Within B1WC, ScGe2BiTe5 [P3m1] (-1% biaxial strain in the (0001) plane) is found to have a theoretical band gap of 1.16 eV.

Within r2SCAN+rVV10, ScSb3Se4Te2 [Cm, No. 8] (uniaxial [010] strain of -1%) is found to have an electron effective mass of 0.31 electron masses.

NbNi2 [Immm, No. 71] was studied in SOGGA, where its lowest optical phonon at the zone centre (negative if imaginary) equals 172.2 cm⁻¹.

Within r2SCAN, Pb2YFe3O8 [P4/mmm, No. 123] (in the unit cell of Ba2YFe3O8) is found to have a theoretical band gap of 0.00 eV.

LiAg3 [Pm-3m, No. 221] was studied in WC (remark: doubtful), where its density of states within about 0.2 eV of the Fermi level equals 0.274 states/eV per atom.

Within HSE06, LiIrSn2O6 [R3] is found to have a theoretical smallest direct gap of 1.878 eV, a shear modulus (Hill average) of 77.97 GPa, a Young's modulus (Hill average) of 200.2 GPa, an elastic constant C11 of 268.7 GPa, an elastic constant C12 of 110.8 GPa and an elastic constant C13 of 107.6 GPa.

MnFeCo2Ge2 [Pmc2_1, No. 26] was studied in r2SCAN (remark: doubtful: it includes the strain energy of another functional's geometry), where its formation energy equals -0.10 eV per atom.

Within WC, Hg8S6TeSe [Pm, No. 6] (remark: doubtful: it includes the strain energy of another functional's geometry) is found to have a formation energy of -0.34 eV per atom.

RhNiPt2Al4 [Imm2, No. 44] (uniaxial [010] strain of -1.6%) was studied in PBEsol, where its density of states within about 0.4 eV of the Fermi level equals 0.426 states/eV per atom.

copper zinc silicon sulfide [Pc, No. 7] ((001) in-plane biaxial strain of -4.5%, no out-of-plane cell relaxation) was studied in HSE06, where its theoretical band gap equals 3.25 eV. Measurements on unstrained Cu2ZnSiS4 (wurtz-stannite, Pmn21) find a band gap of 2.97 eV (300 K, indirect).

GaAl3SbPAs2 [Imm2, No. 44] (100% unlike-species pairs, Imm2 ordering) was studied in BEEF-vdW (remark: doubtful: it includes the strain energy of another functional's geometry), where its energy relative to the Amm2 order equals 7.565 meV/atom.

Within vdW-DF2, PdSiSe3 [C2/m, No. 12] (uniaxial [100] strain of -1%) is found to have a theoretical smallest direct gap of 1.189 eV.

Mn7PdN2 [P4/mmm, No. 123] was studied in MACE-MPA-0 (machine-learned potential) (remark: not the ground state), where its bulk modulus equals 152 GPa.

strontium metatantalate [C2/m, No. 12] (ε_biax = +1.5% in the (100) plane) was studied in PBEsol, where its hole mass (harmonic mean over directions) equals 1.197 m_e, its energy relative to the unstrained cell equals 3.624 meV/atom and its mean in-plane stress, positive in tension equals 2.839 GPa.

Within PBEsol, Cs5CuO2Te [P4/mmm] is found to have an elastic constant C33 of 37.99 GPa, an elastic constant C44 of 4.56 GPa, a Poisson's ratio (Hill average) of 0.340, a longitudinal speed of sound in a polycrystal of 2.582 km/s, a transverse speed of sound in a polycrystal of 1.272 km/s and an elastic Debye temperature of 128.2 K.

Within PBEsol+DMFT, NdNiAl2 [Cmcm, No. 63] (uniaxial [001] strain of -2%) is found to have a largest lasting moment of a d shell in the paramagnet of 0.022 μB, a largest instantaneous moment of a d shell of 0.978 μB and a mass enhancement of the quasiparticles of 1.041.

Within GAM, Na2AgBiS4 [P-42c] (P-4 order with 67% unlike pairs) (remark: doubtful: the gap is so narrow that the bands may be inverted) is found to have an electron effective mass of 0.70 electron masses.

NbMoCo [I4mm, No. 107] was studied in vdW-DF-cx, where its density of states within about 0.2 eV of the Fermi level equals 1.023 states/eV per atom and its mean Fermi velocity equals 3.671 10⁵ m/s.

K2MgCl2I2 [I4/mmm, No. 139] was studied in GW (G0W0@PBEsol), where its theoretical smallest direct gap equals 5.971 eV and its median energy of the optical transitions equals 10.37 eV.

SnSi8C [R3m] (-1.6% uniaxial strain along [11-20]) was studied in r2SCAN, where its volume equals 19.3 Å³ per atom.

Ti3W3Al2C4 [P3m1, No. 156] (uniaxially strained by +1.6% along [0001], zero transverse strain) was studied in PBEsol, where its density of states within about 0.4 eV of the Fermi level equals 0.392 states/eV per atom, its energy relative to the unstrained cell equals 3.507 meV/atom and its uniaxial stress, positive in tension equals 5.890 GPa.

Within PBEsol, In2CS [I-42d, No. 122] is found to have an onset of strong absorption (10 per μm) of 2.265 eV, a reflectance at 589 nm of 29.42 %, a refractive index at 589 nm of 3.319, an extinction coefficient at 589 nm of 0.395, a refractive index at 193 nm of 1.732 and an extinction coefficient at 193 nm of 1.917.

Cd3Sn2SeTe4 [Imm2] was studied in PET-MAD-S 1.6 (machine-learned potential), where its volume equals 28.7 Å³ per atom.

TiMnTe8 [P422, No. 89] was studied in LDA (remark: doubtful), where its spin polarisation near the Fermi level equals 31.54 %.

Ti3Fe4Ga [P4/mmm] (+3% biaxial strain in the (001) plane) was studied in r2SCAN, where its reflectance at 589 nm equals 57.18 %, its refractive index at 589 nm equals 5.007, its extinction coefficient at 589 nm equals 3.270, its refractive index at 193 nm equals 1.048 and its extinction coefficient at 193 nm equals 2.171.

Within r2SCAN, Li5PO [P4/mmm, No. 123] is found to have an electron effective mass of 0.50 electron masses.

Within PBEsol, ZnCdTe2 [R3m, No. 160] is found to have an electron effective mass of 0.07 electron masses.

Sc3Co2Ag3 [P-62m, No. 189] was studied in SevenNet-l3i5 (machine-learned potential), where its formation energy equals -0.29 eV per atom.

Ga7P2Bi4Sb [R3m, No. 160] was studied in r2SCAN, where its density equals 6.386 g/cm³, its mean distance to the nearest neighbour equals 2.573 Å, its lattice constant a equals 4.290 Å, its lattice constant c equals 73.78 Å and its mean distance from the Bi site to its 4 nearest neighbours equals 2.693 Å.

Ba2ZnAsBi [Cmc2_1, No. 36] was studied in WC, where its density of states within about 0.2 eV of the Fermi level equals 0.220 states/eV per atom.

Ti2Pd4Ni2B [I4/mmm] was studied in HSE06 (remark: doubtful), where its formation energy equals -0.45 eV per atom.

Cs2K2ZrSe4 [C222, No. 21] was studied in HSE06, where its density equals 2.725 g/cm³, its mean distance to the nearest neighbour equals 2.939 Å, its lattice constant a equals 7.627 Å, its lattice constant b equals 15.17 Å, its lattice constant c equals 7.912 Å and its mean distance from the K site to its 4 nearest neighbours equals 3.231 Å.